Within PBEsol, tetragonal KN3 is found to have a lowest optical-branch frequency at the BZ center (negative for an imaginary mode) of 93.17 cm-1, an orientationally averaged electronic relative permittivity ε_r,∞ of 2.602, a mean long-wavelength refractive index of 1.613 and a signed birefringence (n_ε − n_ω) of -0.238. Measurements on it find an electronic permittivity of 2.3 and a size of the birefringence of 0.14 (at 589 nm, approximate value).

intermetallic Mg4HfAg in P4/mmm was studied in PET-MAD-S 1.6 (machine-learned potential), where its G_Hill equals 23.59 GPa, its aggregate Young's modulus Y (VRH) equals 61.62 GPa, its elastic modulus C11 equals 94.36 GPa, its elastic modulus C12 equals 26.32 GPa, its elastic modulus C13 equals 49.70 GPa and its elastic modulus C33 equals 51.60 GPa.

ordered In0.25Ga0.75N in Pmm2 was studied in LDA, where its atomic volume equals 12.1 Å3/atom.

Within PBEsol, VNi2Ga in P4/mmm is found to have a resistivity ρ at 300 K of 20.0 micro-ohm cm.

Within PBEsol, cesium gallium sulfide (CsGaS2) in R-3m (on the lattice of CsScS2) is found to have a computed direct band gap of 1.423 eV.

ruthenium germanide (RuGe2) in C2/m (-1% uniaxial strain along [100]) was studied in BLYP, where its atomic volume equals 17.1 Å3/atom.

Within PBEsol, ordered Cd0.2Hg0.8S0.6Te0.4 in R3m (on the lattice of MgHg4S3Te2) is found to have a lowest optical-branch frequency at the BZ center (negative for an imaginary mode) of 16.26 cm-1.

Within HSE06, Ta3Te in Pm-3n is found to have a computed VBM–CBM gap of 0.00 eV.